* α-cristobalite SiO2(101) surface with 4.9 single silanol groups per nm², band of the Mo-O stretch of O bonded to Mo (one mode per cell) at the reacting site after the step O-MoOCl3* + H2S → O-MoOCl2(SH)* + HCl (earlier: MoOCl4 binds at O-H and loses Cl as HCl), cell area 1.6 nm²: r2SCAN+rVV10 (remark: not checked against measurements; the product may have lower forms) infrared intensity (per cell, field normal to the surface) 6.2 km/mol